a single Ru adatom at a close-packed step of Pd(100) by DFT (PBEsol) (remark: the adatom is metastable, as it's lower once it enters or rearranges the surface) => adsorption energy difference between the foot of the step and the terrace (step minus terrace, negative if the step is favored) -0.485 eV
ZnS [P63mc], WZ, [2-1-10] tension, other σij = 0 by HSE06 on r2SCAN geometries (remark: the same calculation in r2SCAN missed its lab check) => ideal strength in tension, estimated at the strain where the r2SCAN stress peaks 11.8 GPa
amorphous gallium zinc oxide with an atomic Ga:Zn ratio of 1:1, O atom (bonded to 1 Ga and 3 Zn; 2.75 Å from the defect) at an O vacancy with one H 2.2 Å away (charge -1; as H on metal; the missing O was bonded to 1 Ga and 3 Zn; the metals nearest to the vacant site are Ga at 1.5 Å, Zn at 1.7 Å, Zn at 1.8 Å, Zn at 2.0 Å and Ga at 3.3 Å) by r2SCAN meta-GGA (remark: not checked against measurements; a learned potential made the glass; metals trap two of the electrons; without the cell's charged background, about 0.2 eV higher per unit of positive charge; with the core hole its sign may differ) => initial-state oxygen 1s core-electron binding energy minus its mean value in the film without defects 0.42 eV, defect-induced initial-state shift in the O 1s binding energy of the same atom -0.04 eV
amorphous multicomponent oxide with In, Ga and Zn cations in a mole ratio of 4:1:1, O atom (bonded to 2 In and 1 Ga; 3.28 Å from the defect) at interstitial H (charge -1; as a hydroxyl; nearest metals Zn at 2.4 Å, In at 2.6 Å, In at 2.7 Å, In at 3.0 Å and In at 3.3 Å) by HSE06 on r2SCAN geometries (remark: such values missed their lab check; a learned potential made the glass; metals trap two of the electrons, and in HSE06 such forms are almost never as stable as charge +1; includes a lasting rearrangement of the glass) => electric quadrupole coupling constant C_Q of the O-17 nucleus 5.15 MHz
ZnInGaO4 [R3m], Pt on Ga's site, ordered model, charge -1, Pt relaxed off the site, no free-carrier scattering, 1e20 defects/cm³, 300 K, relaxation-time approximation by r2SCAN + T-matrix and Boltzmann transport (remark: this method missed its lab check on dopants that give free carriers; the defect's scattering is probably a little low; the real, disordered material conducts heat much less well) => frequency below which phonons contribute 50% of κL 1.3 THz, phonon mean-free-path threshold below which 50% of heat conduction occurs 230 nm
O-decorated Σ9 (221)[1-10] symmetric tilt grain boundary in fcc Ir, on Ir sites, solute coverage 1.13 atoms/nm² by PBEsol+SOC + Landauer transport (remark: the same calculation in r2SCAN missed its lab check on pure metals' clean boundaries; may not be converged) => solute-induced increase in specific grain boundary resistance 0.036 fΩ m², Sharvin-corrected specific resistance 0.708 fΩ m², mean electron reflection probability 57.0 %, Landauer G/A 0.8049 ×10¹⁵ S/m²
reaction Al(Me-amd)I2* → Al(Me-amd)I* + I* on Al/Cu-terminated θ-CuAl2(101), Me-amd: N,N'-dimethylacetamidinate by rev-vdW-DF2 (remark: this method puts whole depositions too far uphill) => ΔE of reaction with adsorbates at infinite separation -0.12 eV
alpha-quartz SiO2 [P3221], K interstitial (K_i), charge 0, spin 1/2, about C1 symmetry, nucleus: O with 2 Si at 1.60 to 1.62 Å, 3.32 Å from the atom with the most spin by r2SCAN on HSE06 geometries (remark: this charge is never the stable one; in a test radical the isotropic part was over 25% off the all-electron value) => ¹⁷O isotropic hyperfine coupling constant -8.70 MHz, uniaxial hyperfine constant b of the oxygen-17 nucleus (A∥ = a + 2b) -0.84 MHz
unsupported 6-cation-layer ZrO2 (001) slab cleaved from the antipolar Pbca phase, bare surfaces, (hkl) referred to 10.1 × 5.3 × 5.1 Å, 1 La-for-Zr substitution and 1 H interstitial per 53 Å² cell, dopants in the second cation layer by PBEsol on r2SCAN+rVV10 geometries (remark: the same calculation in r2SCAN+rVV10 missed its lab check; includes a rearrangement of a face with the dopants in the middle) => segregation energy E_seg relative to the centre of the film (negative if favourable) -0.892 eV per La
Si52N56H16 supercell representing Si-rich amorphous SiN:H with 13 at% H, reaction Si-Si + H2 → Si-H + H-Si of one molecule with one Si-Si bond, for cleavage of one 2.6 Å bond chosen for its low TS energy, with attack on Si bound to 2 N and 2 Si, the leaving-group Si joined to 1 N and 3 Si at 109°, 112° and 126° to the cleaved bond by PBE0-D3(BJ) on r2SCAN+rVV10 geometries (remark: the glass is a bond-switching model) => computed HOMO–LUMO gap at Γ of the initial molecule-free cell 4.08 eV, computed zone-center band gap of the supercell with the intact molecule next to the reaction site 4.07 eV, computed electronic gap of the cell at k = 0 in the transition state (TS) 3.67 eV, computed zone-center band gap of the reacted supercell 4.23 eV
polar Pca2_1 ZrO2(001) slab between the (110) faces of two chromium electrodes shorted together, 8 cation planes, electrodes of bcc Cr strained to the film lattice, abrupt interfaces and one polar domain, P referenced to centrosymmetric cubic fluorite, plane numbering from the interface P points away from by r2SCAN+rVV10 (remark: not checked against measurements) => layer-projected DOS at the Fermi energy, cation layer 1 0.11 per eV per cation, layer-projected DOS at the Fermi energy, cation layer 2 0.0075 per eV per cation, layer-projected DOS at the Fermi energy, cation layer 3 0.00043 per eV per cation, layer-projected DOS at the Fermi energy, cation layer 4 4.6e-05 per eV per cation, layer-projected DOS at the Fermi energy, cation layer 5 8.3e-05 per eV per cation, layer-projected DOS at the Fermi energy, cation layer 6 0.0011 per eV per cation
non-crystalline Ti30Si45C25, melt-quench model by DFT (PBEsol) (remark: some light atoms bonded to each other; not fully relaxed; a learned potential made the glass) => dens. 3.88 g/cm³